When Pd4Ag2ZnGa (P4/mmm, tetragonal) is calculated with hybrid DFT (HSE06), the softest optical mode frequency at q = 0 (negative if unstable) is 99.96 cm^-1.